Simulation summary

A neutral W-on-Mo antisite in WMoSe2Te2 in P-6m2 (24-atom cell, from the pure elements) was studied in SevenNet-l3i5 (machine-learned potential) (remark: doubtful: it includes the strain energy of another functional's geometry), where its E_form equals 0.6 eV.